Calculated properties

Calculations on the aluminum antimonide/amorphous hafnium oxide interface with r²SCAN (remark: a learned potential made the glass; this method failed a lab check: effective work function on HfO₂) yield an effective metal work function of 3.45 eV.

Calculations on the CaHf/amorphous alumina interface with r²SCAN (remark: a learned potential made the glass; this method failed a lab check: effective work function on HfO₂) yield an effective metal work function of 3.30 eV.

With r²SCAN, we obtain for the Ti₃In/amorphous zirconia interface (remark: a learned potential made the glass; this method failed a lab check: effective work function on HfO₂) an effective metal work function of 3.83 eV.

With r²SCAN, we obtain for the ScTi/amorphous alumina interface (remark: a learned potential made the glass; this method failed a lab check: effective work function on HfO₂) an effective metal work function of 3.54 eV.